First-principles data

We ran r2SCAN+rVV10 on a C atom (in C5H9O2; bonded to 4 C) of reacted tBuCOOH (split into C5H9O2 (on Hf) and H (on O)) on amorphous HfO₂ surface with OH at an areal density of 6.7 nm⁻² (surface concentration Γ = 0.84 nm⁻²) (remark: one small patch, and a learned potential made the glass; other products may be lower) and found that its minimum C–C bond length is 1.52 angstrom, its longest C–C bond length is 1.54 angstrom and its z coordinate relative to the highest non-hydrogen atom of the slab without adsorbate is 0.6 angstrom.
We ran PBE0-D3(BJ)//ωB97X-D3(BJ) on the gas-phase dissociative electron attachment e⁻ + IrCl3(NH2) → IrCl3 + NH2⁻ (remark: not checked against measurements) and found that its thermochemical threshold at 0 K is 2.05 eV.
We ran HSE06 on r2SCAN geometries on an O atom (bonded to 2 In and 1 Ga; 2.28 Å from the defect) at interstitial H (charge +1; as a hydroxyl; nearest metals In at 2.5 Å, In at 2.7 Å, Ga at 2.7 Å, In at 2.8 Å and In at 2.9 Å) in a-In–Ga–Zn–O with cation ratio In:Ga:Zn = 10:1:1 (remark: such values missed their lab check; a learned potential made the glass; includes a lasting rearrangement of the glass) and found that its ¹⁷O QCC (C_Q) is 5.25 MHz.
When an O atom (bonded to 2 In, 1 Ga and 1 Zn; 3.11 Å from the defect) at interstitial H (charge -1; as H on metal; nearest metals Zn at 1.8 Å, In at 1.9 Å, Zn at 2.5 Å, In at 3.4 Å and Zn at 3.5 Å) in InGaZnO₄ (amorphous, quench rate = 3 K/ps) is calculated with LAK on r2SCAN geometries (remark: such values missed their lab check; a learned potential made the glass; usually not the lowest form at this charge; includes a lasting rearrangement of the glass), the ¹⁷O QCC (C_Q) is -1.06 MHz.
We ran ωB97M-V with measured sublimation enthalpies on the reaction 3 AlH3(N(CH3)3)(g) + 2 MoOF4(g) → Mo(s) + MoO2F2(g) + 3 AlHF2(g) + 3 N(CH3)3(g) + 3 H2(g) (remark: this method missed its lab check) and found that its reaction enthalpy at 298 K is -6.19 eV.
When an O atom (bonded to 2 In and 2 Zn; 2.67 Å from the defect) at an O vacancy holding two H (charge 0; as two H on metals; the missing O was bonded to 2 In and 1 Zn; nearest metals Zn at 1.9 Å, In at 2.0 Å, In at 2.1 Å, In at 3.1 Å and In at 3.4 Å) in amorphous ternary oxide containing indium and zinc in a mole ratio of 1 to 1 is calculated with LAK on r2SCAN geometries (remark: such values missed their lab check; a learned potential made the glass; includes a lasting rearrangement of the glass), the ¹⁷O QCC (C_Q) is 1.10 MHz.
We ran harmonic transition-state theory on optB88-vdW//rev-vdW-DF2 on the reaction MoH2(Cp)* → MoH2* + (Cp)* on Si-terminated tetragonal MoSi2(112) (remark: the same calculation in rev-vdW-DF2 missed its lab check on barriers; the surface itself rearranges; a much lower path may exist; the saddle is mainly another motion than the bond's breaking) and found that its log10 of the site-normalized backward rate constant in s⁻¹ at unit coverages, 300 °C is 5.5.
When the reaction SiN(CH3)2* + H* → HN(CH3)2* + Si* on Si-terminated MnP-type RhSi(011) (axes b < a < c) is calculated with r2SCAN+rVV10//rev-vdW-DF2 (remark: not checked against measurements), the energy change of the surface reaction, each species adsorbed on its own is -0.34 eV.
When RuCp(CO) adsorbed on Ru(10-15) is calculated with rev-vdW-DF2, the minimum Ru(ads)-Ru(surf) bond distance is 2.51 angstrom, the closest C(ads)–Ru(surf) contact is 2.06 angstrom, the length of the longest Ru-C bond within the adsorbed species is 2.14 angstrom, the length of the longest C-C bond within the adsorbed species is 1.48 angstrom and the carbon–oxygen bond length in the adsorbate is 1.19 angstrom.
When a surface Al atom (bonded to 4 O; 3.1 Å below the adsorbate-free surface's top heavy atom) beside reacted Mo(NMe2)4 (turned into C8H25MoN4 (with H from the slab, on O)) on amorphous Al₂O₃ surface with OH at an areal density of 7.2 nm⁻² (surface concentration Γ = 0.90 nm⁻²) is calculated with HSE06 ΔSCF on r2SCAN+rVV10 geometries (remark: its lab check passed, but had no case like this; one small patch, and a learned potential made the glass; the surface is metastable, as it has a lower form; other products may be lower), the Al 2p3/2 core-level shift with respect to the substrate line is 0.27 eV.
We ran r2SCAN+rVV10 on rev-vdW-DF2 geometries on an ordered monolayer of the thiol C8H18S (R-SH → RS* + H*, R = octyl, H* on a surface anion) on bare (101̄0)-oriented AlN surface (packing density 2.59 molecules/nm², 2 per supercell) (remark: not checked against measurements) and found that its reaction energy per molecule relative to the uncoated surface and gas-phase molecules (negative = favorable) is -3.76 eV.
When gaseous CoCl(CO)3 (name: tricarbonylchlorocobalt) is calculated with ωB97M-V//ωB97X-D3(BJ) (remark: not checked against measurements), the vertical detachment energy of the anion is 2.32 eV.
We ran HSE06 on r2SCAN geometries on an O atom (bonded to 3 In; 2.53 Å from the defect) at interstitial H (charge -1; as H on metal; nearest metals In at 1.9 Å, In at 2.2 Å, In at 2.5 Å, In at 2.6 Å and Zn at 3.2 Å) in amorphous In-Ga-Zn oxide (In:Ga:Zn = 4:1:1) (remark: such values missed their lab check; a learned potential made the glass; usually not the lowest form at this charge; includes a lasting rearrangement of the glass) and found that its ¹⁷O QCC (C_Q) is 4.75 MHz.
We ran scalar-relativistic MP2 on a pair of neutral Nb and Au atoms in vacuum (most stable electronic state found, E = 0 for the dissociated atoms) (remark: not checked against measurements) and found that its interaction potential at an internuclear distance of 1.3 Å is 62.72 eV, its interaction potential at an internuclear distance of 1.4 Å is 39.36 eV, its interaction potential at an internuclear distance of 1.5 Å is 24.33 eV, its interaction potential at an internuclear distance of 1.6 Å is 14.61 eV, its interaction potential at an internuclear distance of 1.8 Å is 4.240 eV and its interaction potential at an internuclear distance of 2 Å is -0.364 eV.
We ran r2SCAN on r2SCAN+rVV10 geometries on a surface Si atom (bonded to 3 Co and 3 Si, and to O of the adsorbate; 0.1 Å below the adsorbate-free surface's top heavy atom) beside intact adsorbed SiMe3(OH) on bare CoSi2(111), ending in a Si-Co-Si trilayer (coverage 0.91 per nm²) and found that its ground-state Bader charge of Si is 0.90 e and its final-state Bader charge of Si, including the core-hole charge is 0.07 e.
When Mg_Si in quartz (silica) (space group P3₂21, trigonal) (charge -1, spin 1/2, about C1 symmetry, nucleus: Si with 4 O at 1.60 to 1.65 Å, 1.65 Å from the atom with the most spin) is calculated with DD-PBE0 on HSE06 geometries (remark: HSE06, which gave the structure, may spread the hole too far; the isotropic part lacks core polarization), the isotropic hyperfine constant a(²⁹Si) is 40.1 MHz and the anisotropic HF interaction constant b for ²⁹Si (defined by A∥ = a + 2b) is -1.01 MHz.
When an antiparallel bilayer of ZrS2 on GaSe in AbbA CbA stacking (sites lettered from the bottom, anions in capitals, strained to a common lattice) is calculated with rev-vdW-DF2 (remark: not checked against measurements), the potential step (top vacuum minus bottom vacuum) is -73.2 mV, the frequency of the shearing vibration between rigid layers is 17.6 cm⁻¹ and the wavenumber of the rigid-layer breathing mode is 33.1 cm⁻¹.
When the reaction MoCp2* → Mo(Cp)* + (Cp)* on Mo/N-terminated β-Mo2N(001) is calculated with rev-vdW-DF2, the length of the breaking Mo-C bond in the transition state is 3.39 angstrom, the rigid-slab imaginary frequency at the first-order saddle point, given as a positive number is 137 cm⁻¹, the net Bader charge of the adsorbate at the transition state is -0.72 e and the ΔE_ZPE‡ for the forward reaction is -0.07 eV.
We ran scalar-relativistic ωB97M-V on a pair of neutral Cr and Bi atoms in vacuum (most stable electronic state found, E = 0 for the dissociated atoms) (remark: not checked against measurements) and found that its interaction potential at an internuclear distance of 0.3 Å is 10992.6 eV, its interaction potential at an internuclear distance of 0.35 Å is 7288.5 eV, its interaction potential at an internuclear distance of 0.4 Å is 4982.9 eV, its interaction potential at an internuclear distance of 0.45 Å is 3531.8 eV, its interaction potential at an internuclear distance of 0.5 Å is 2571.4 eV and its interaction potential at an internuclear distance of 0.6 Å is 1409.0 eV.
We ran r²SCAN on polar orthorhombic ZrO₂ with Ti substituting for 12.5% of the cations ((001)-oriented film, ε = 0% (biaxial), one Zr₂₈Ti₄O₆₄ special quasirandom structure, monodomain, x1 along the long cell axis, x3 along P referenced to fluorite) (remark: not checked against measurements) and found that its piezoelectric constant e33 is -2.30 C m⁻², its piezoelectric constant e31 is -4.07 C m⁻², its piezoelectric constant e32 is -2.93 C m⁻², its piezoelectric constant e15 is -0.54 C m⁻² and its piezoelectric constant e24 is 0.74 C m⁻².
When the gas-phase reaction Mo(OtBu)4 → Mo(OtBu)3 + OtBu is calculated with a collision-limit estimate on PBE0-D3(BJ) (remark: not checked against measurements; a ground state's spin is unsure), the upper bound on log10(k∞/s⁻¹) at 200 °C is -12.4, the upper bound on log10(k∞/s⁻¹) at 300 °C is -6.6 and the upper bound on log10(k∞/s⁻¹) at 400 °C is -2.6.
We ran HSE on tetragonal (P42/nmc) HfO₂ co-doped with La on 6.25% and Al on 6.25% of the cation sites, with compensating vacancies on 3.12% of the O sites (no applied stress, one SQS realization with cell contents Hf₂₈La₂Al₂O₆₂) (remark: the same calculation in r2SCAN+rVV10 missed its lab check; the tetragonal cell is distorted, and is tetragonal only on average) and found that its mean static relative permittivity at constant strain is 25.1, its lowest principal low-frequency permittivity at constant strain, electronic plus ionic is 22.5, its second-largest principal static permittivity at constant strain is 25.9 and its largest principal low-frequency dielectric constant, clamped (fixed strain) is 26.8.
When Al₂O₃/Rh(100) interface with fcc Rh and a thin melt-quenched Al₂O₃ layer (layer with 52 atoms nm⁻², mean of 2 structures, cell cross-section 116 Å²) is calculated with r²SCAN (remark: a learned potential made the layer), the d_Rh-Al (mean, added atom–substrate bonds) is 2.89 angstrom and the d_Rh-O (mean, added atom–substrate bonds) is 2.13 angstrom.
We ran harmonic transition-state theory on rev-vdW-DF2 on the reaction Al(C2H5)2F* → Al(C2H5)F* + C2H5* on Al/Co-terminated CoAl(110) (remark: this method missed its lab check on barriers) and found that its log10 of the forward rate constant in s⁻¹ at 200 °C is 12.6, its log10 of the forward rate constant in s⁻¹ at 300 °C is 12.6, its log10 of the forward rate constant in s⁻¹ at 400 °C is 12.6, its log10 of the site-normalized backward rate constant in s⁻¹ at unit coverages, 300 °C is 8.3 and its log₁₀ of the surface reaction probability per collision from the gas phase at 300 °C is 0.0.
We ran scalar-relativistic r2SCAN on an isolated pair of neutral Mg and Rb atoms (lowest electronic state found, the interaction energy over the bare nuclei's repulsion) (remark: not checked against measurements) and found that its V(r)/[Z₁Z₂e²/(4πε₀r)] at a separation of 1.1 Å is 0.0116, its V(r)/[Z₁Z₂e²/(4πε₀r)] at a separation of 1.2 Å is 0.00906, its V(r)/[Z₁Z₂e²/(4πε₀r)] at a separation of 1.3 Å is 0.00703, its V(r)/[Z₁Z₂e²/(4πε₀r)] at a separation of 1.4 Å is 0.00544, its V(r)/[Z₁Z₂e²/(4πε₀r)] at a separation of 1.5 Å is 0.00422 and its V(r)/[Z₁Z₂e²/(4πε₀r)] at a separation of 1.6 Å is 0.00331.
We ran HSE06 on r2SCAN geometries on a Ga atom (bonded to 4 O; 3.43 Å from the defect) at an O vacancy holding one H (charge +1; as H on metal; the missing O was bonded to 1 In, 2 Ga and 1 Zn; nearest metals Ga at 2.0 Å, Ga at 2.2 Å, Zn at 2.2 Å, In at 2.6 Å and Ga at 2.9 Å) in a-In–Ga–Zn–O with cation ratio In:Ga:Zn = 2:3:1 (remark: such values missed their lab check; a learned potential made the glass; includes a lasting rearrangement of the glass; the sign means little, as η is near 1) and found that its ⁷¹Ga C_Q is 12.6 MHz.
When paired La_Hf and V_O at the 180° DW on (010) in o-HfO₂ (Pca2_1) (Pbca-type wall reversing the tetragonal pattern but keeping polar-layer registry, q = +1 complex involving a 3-coordinate O site, at (0, 0, 0) and (0.25, -0.25, -0.25) in the paraelectric parent cell, one per 53 Å² of wall, switching path with O going through the cation plane) is calculated with HSE06 on r2SCAN+rVV10 geometries (remark: not checked against measurements), the Eb of the pristine domain wall (same wall area) is 0.930 eV.
We ran r2SCAN+rVV10 on a free-standing (011) slab of polar orthorhombic (Pca21) ZrO₂ with 8 cation layers (polar c axis, coverage of 3 NH₃ per 38 Å² on each face) (remark: not checked against measurements; it may have no barrier to the lower form; only metastable) and found that its eff. coordination no., cation layer 1 from the positive-polarization side is 6.2, its eff. coordination no., cation layer 2 from the positive-polarization side is 6.9, its eff. coordination no., cation layer 3 from the positive-polarization side is 6.3, its eff. coordination no., cation layer 4 from the positive-polarization side is 6.4, its eff. coordination no., cation layer 5 from the positive-polarization side is 6.4 and its eff. coordination no., cation layer 6 from the positive-polarization side is 6.6.
When an O atom (bonded to 2 Ga; 3.97 Å from the defect) at interstitial H (charge -1; as H on metal; nearest metals Zn at 1.7 Å, Zn at 1.7 Å, Zn at 2.4 Å, Zn at 3.1 Å and In at 3.1 Å) in a-In–Ga–Zn–O with cation ratio In:Ga:Zn = 1:3:2 is calculated with LAK on r2SCAN geometries (remark: such values missed their lab check; a learned potential made the glass; usually not the lowest form at this charge), the ¹⁷O QCC (C_Q) is 4.44 MHz.
When β-divanadium hydride (space group C2/m, monoclinic) is calculated with optB88-vdW//rev-vdW-DF2 (remark: not checked against measurements), the Gibbs free energy of formation at 200 °C from solid V and H₂ gas at 1 bar (harmonic approximation) is -0.026 eV atom⁻¹, the Gibbs free energy of formation at 300 °C from solid V and H₂ gas at 1 bar (harmonic approximation) is -0.003 eV atom⁻¹ and the Gibbs free energy of formation at 400 °C from solid V and H₂ gas at 1 bar (harmonic approximation) is 0.020 eV atom⁻¹.
When the dissociative attachment process e + Si₃Cl₈ → Cl⁻ + SiCl₃SiClSiCl₃ in the gas phase (parent molecule: octachlorotrisilane) is calculated with r2SCAN-D4//ωB97X-D3(BJ) (remark: not checked against measurements), the thermochemical threshold at 0 K is 0.80 eV.
We ran a collision-limit estimate on CCSD(T)//PBE0-D3(BJ) with Lindemann falloff on the gas-phase reaction Rh(CH2CHCH2)(CO)2 → Rh(CO)2 + CH2CHCH2 (remark: not checked against measurements; the program warned about an electronic state) and found that its upper-limit log10 k (k in s⁻¹) at 300 °C with 100 Pa of N₂ as bath gas is -10.9.